First-principles data

tetragonal GaGe2Si4As (I-42m, No. 121) (temperature: 300) was studied in r2SCAN meta-GGA, where its lattice contribution to the c-axis thermal conductivity at 300 K from Boltzmann transport theory at the r2SCAN level equals 80.39 W/m·K and its lattice thermal conductivity enhancement on isotopic purification at 300 K (r2SCAN) equals 22.2 %. Within r²SCAN+rVV10, a trigonal W5Mo(01-12) slab (P-3m1, No. 164) is found to have a vacuum work function of 4.89 eV. Within HSE06 hybrid DFT, orthorhombic Ta3O6(BO3) (Imma, No. 74) is found to have a volume per atom of 13.5 Å3/atom. ZrSiO4 (Cmcm) was studied in r2SCAN meta-GGA, where its incompressibility equals 110 GPa. Measurements on ZrSiO4 (zircon, I41/amd) find a bulk modulus of 227 GPa (single crystal, linear P-V fit, static compression XRD). ZnSi2PN5 (Cm) (temperature: 300, grain: 20) was studied in r2SCAN meta-GGA, where its phonon thermal conductivity κ_ph in the direction where it is highest, from the Boltzmann equation with r2SCAN at 300 K equals 64.79 W/m·K, its r2SCAN-BTE orientationally averaged lattice thermal conductivity at 300 K in the isotopically pure limit equals 49.69 W/m·K, its four-phonon contribution to the total scattering rate of heat-carrying phonons at 300 K (BTE, r2SCAN) equals 4.0 %, its Λ_50 at 300 K (phonon BTE, r2SCAN) equals 188.7 nm, its aa component of the lattice thermal conductivity tensor at 300 K (BTE with r2SCAN force constants) equals 36.00 W/m·K and its lattice thermal cond. κ_latt ∥ b (T = 300 K, r2SCAN, Boltzmann eq.) equals 64.79 W/m·K. an orthorhombic K2PdP2(021) slab (Cmcm, No. 63) was studied in r²SCAN+rVV10, where its vacuum work function equals 2.22 eV. Within DFT (PBEsol), chalcopyrite beryllium silicon nitride (carriers: holes, per-atom: 0.1) is found to have a critical temperature for superconductivity with p-type doping of 0.1 holes per atom of 17.3 K, an anisotropic T_c at a doping of 0.1 holes per atom of 18.6 K, a λ at 0.1 holes/atom of 0.66 and a logarithmic average phonon frequency ω_log at 0.1 holes per atom of 52.8 meV. Within r²SCAN, harmonic, Sr3LaTi4N8 (Cmm2) is found to have a frequency of the lowest-lying optic mode at the Brillouin-zone centre (r²SCAN, imaginary taken as negative) of 67 1/cm, a r2SCAN wavenumber of the highest optical mode at Γ excluding the non-analytical term of 752 1/cm, a r2SCAN minimum phonon frequency ω_min over cell-doubling modes (< 0 if imaginary) of 40 1/cm, a largest imaginary phonon frequency (r2SCAN, given as negative, 0 if none) of 0 1/cm, a highest phonon frequency calculated with r2SCAN of 759 1/cm and an average phonon frequency ⟨ω⟩ calculated with r2SCAN of 333 1/cm. MgAs2Te4 (R-3m) was studied in HSE06 hybrid DFT, where its calculated VBM–CBM gap equals 1.00 eV. Within HSE06+D3, orthorhombic Ga6TeSe4S4 (Pmmn, No. 59) is found to have a calculated direct band gap of 1.59 eV, a calculated E_g (with SOC) of 1.41 eV, a crystallographic density D_x of 4.59 g/cm³ and an energy above the convex hull of competing phases of 64 meV atom⁻¹. Within r²SCAN+rVV10, 1T-GeS2 (P-3m1) is found to have a crystallographic density D_x of 3.82 g/cm³ and an atomization energy per atom of 3.69 eV per atom. As measured, GeS2 (orthorhombic, Fdd2) has a density of 2.94 g/cm³ (287 K). As measured, GeS2 (phase not stated) has a cohesive energy of 3.63 eV per atom (heats of formation). Ta3Re (P4/mmm) (spin-orbit: if heavy) was studied in the bands' velocities (r²SCAN, with PBEsol's spin-orbit correction), where its plasma frequency (r2SCAN, with any SOC correction) equals 6.64 eV. trigonal KHo2CuO4 (P-3m1, No. 164) was studied in r2SCAN meta-GGA, where its volume per atom equals 15.4 Å3/atom. Within r2SCAN meta-GGA, Ho6Ni2Ga (Immm) is found to have a volume per atom of 23.7 Å3/atom. Within r2SCAN meta-GGA, hexagonal Mo2Os7C (P-6m2, No. 187) is found to have a formation energy of 0.02 eV per atom. Within r2SCAN meta-GGA, monoclinic SrYbZn2O4 (P21/c, No. 14) is found to have an incompressibility of 107 GPa. rhombohedral ordered Ga0.5Al0.5Sb (R3m, No. 160) was studied in r²SCAN+rVV10, where its volume per atom equals 28.9 Å3/atom. cubic Mg3ScO4 (Pm-3m, No. 221) was studied in r2SCAN meta-GGA, where its net magnetic moment μ equals 0.00 μ_B/atom. dittmarite-type KMgPO4·H2O was studied in HSE06 hybrid DFT, where its calculated direct band gap equals 6.97 eV. hexagonal ordered GaSe0.75S0.25 (P63/mmc, No. 194) was studied in r²SCAN+rVV10, where its incompressibility equals 33 GPa. rhombohedral Be3TaBO7 (R3m, No. 160) was studied in r2SCAN meta-GGA, where its volume per atom equals 9.1 Å3/atom. orthorhombic Cr4TiMoN6 (Pmmn, No. 59) was studied in r2SCAN meta-GGA, where its crystallographic density D_x equals 6.58 g/cm³, its energy above the convex hull of competing phases equals 22 meV atom⁻¹, its atomization energy per atom equals 5.38 eV per atom and its total density of states (TDOS) at E_F equals 0.05 per eV per atom. orthorhombic lanthanum tritelluride (Cmcm, No. 63) was studied in vdW-DF3-opt2, where its formation energy equals -1.10 eV per atom. orthorhombic KCaAu10 (Pmmm, No. 47) was studied in r2SCAN meta-GGA, where its ħω_p (r²SCAN) equals 5.90 eV, its r2SCAN resistivity of a square wire of width 8 nm at 300 K equals 16.2 μΩ-cm, its phonon contribution to the resistivity at 77 K (Ziman formula, r2SCAN meta-GGA) equals 3.12 μΩ-cm, its Drude mean free time of electrons at 300 K from the r2SCAN functional equals 10.5 fs, its temperature coefficient of the phonon-limited resistivity at 300 K in r2SCAN equals 0.338 % per K and its ρ_max/ρ_min over crystal directions in r2SCAN equals 2.59.